| compound | functional | ΔH_f [eV per atom] |
|---|---|---|
| cubic CdO2 | HSE06 | -0.56 |